First-principles data

Crystal & System & Method & Remark & Contribution of the assigned motion to the band [%] \\
\hline
amorphous SiO$_{2}$ with 4.1 OH/nm² & band of the torsion of OH bonded to Si (one mode per cell) at the reacting site after the step O-H* + Si(nPr)(OMe)3 → O-Si(nPr)(OMe)2* + MeOH, 1.5 nm² per periodic cell & r2SCAN+rVV10 & one small patch, and a learned potential made the glass; the product may have lower forms; less sure, as it couples to atoms that were held & 52 \\